## Ba2CN2I2 (C2/m), neutral C-on-I antisite, 28-atom cell, from the pure elements
LDA results
remark: doubtful: it includes the strain energy of another functional's geometry
formation energy: 8.72 eV

## ordered In0.2Al0.8Sb (I-4m2, No. 119), (100)-oriented surface, film 8.8 angstroms in thickness
HSE06 results
surface energy: 0.57 J/m2

## Ba5As2 (C2/c, No. 15), (001)-oriented surface, film 12.9 angstroms in thickness
r²SCAN results
density of states within about 0.2 eV of the Fermi level: 0.784 states/eV per atom

## HfTa2Ge2 (P4/mbm, No. 127), Ga-for-Ge substitution, 1/12 substitution
r²SCAN results
lattice constant a: 6.951 Å
lattice constant c: 3.534 Å
mean distance from the doped site to its 9 nearest neighbours: 2.701 Å
change in volume per atom: -0.012 %